slab of Pca2_1 Hf0.5Zr0.5O2(111) in contact on both sides with the (111) surface of short-circuited iridium electrodes, 8 cation layers, ordered cation arrangement, fcc iridium pseudomorphic to the film, single ferroelectric domain, abrupt junctions, P relative to centrosymmetric cubic fluorite
functional: r2SCAN+rVV10
remark: not checked against measurements
out-of-plane E-field in the film (negative if depolarizing): 0.7 MV/cm